DFT results

Q: What does r²SCAN give for the (012) surface of FeCoSi (Pnma)?
A: The workfunction is 4.77 eV.

Task: estimate the r²SCAN+rVV10 result for BaSnF6 (R-3, No. 148).
Answer: bulk elastic modulus 50 GPa

Task: estimate the r²SCAN result for BiInS2 (Cmcm).
Answer: bulk elastic modulus 31 GPa

Task: estimate the r²SCAN result for ordered Ba0.8Sr0.2O (I4/m, No. 87).
Answer: enthalpy of formation -2.79 eV per atom

Q: What does r²SCAN give for LaSnBi (Cmcm)?
A: The volumetric mass density is 8.17 g/cm3, the decomposition energy (negative if stable) is 38 meV/atom, the atomisation energy per atom is 3.99 eV per atom and the DOS at EF is 0.34 per eV per atom.

Q: What does G0W0@HSE06 give for GaAlSb2 (P-4m2)?
A: The lowest direct HSE06+G0W0 bandgap is 1.53 eV and the difference between the lowest direct and fundamental band gaps (E_dir − Eg) from G₀W₀ on top of HSE06 is 0.17 eV.

Q: What does r²SCAN give for BaCo5P3 (Cmcm, No. 63) (remark: the magnetic order is undecided)?
A: The magnetization M is 0.33 Bohr magnetons per atom.

Task: estimate the r²SCAN result for RbGa3 (I-4m2, No. 119).
Answer: volumetric mass density 4.94 g/cm3, decomposition energy (negative if stable) -50 meV/atom and atomisation energy per atom 2.54 eV per atom